Simulation summary

crystal & symmetry & system & theory & specific surface energy [J/m^2] \\
\hline
ilmenite-type ZnTiO3 & R-3 & (10-17) surface & r2SCAN meta-GGA & 0.84 \\
(01$\bar{1}$2)-oriented Re$_{5}$WZr$_{3}$ surface & R$\bar{3}$ & - & r2SCAN meta-GGA & 3.02 \\
(3 1 0)-oriented Pt$_{2}$Fe$_{4}$Na surface & P4$_{2}$/mnm & - & r2SCAN meta-GGA & 1.39 \\
CdZnAs4 & P21/c & (210) surface & r2SCAN meta-GGA & 0.45 \\
(1 1 0)-oriented AlCdBS$_{4}$ surface & I$\bar{4}$ & - & r2SCAN+rVV10 & 0.86 \\
(1 0 0)-oriented ZrGe$_{8}$Si$_{3}$Se$_{24}$ surface & P1 & - & r2SCAN+rVV10 & 0.49 \\
C14 HfAl2 & P63/mmc & (21-30) surface & r2SCAN meta-GGA & 1.83 \\
(0 0 1)-oriented CuPt$_{2}$B surface & Pnma & - & r2SCAN meta-GGA & 1.54 \\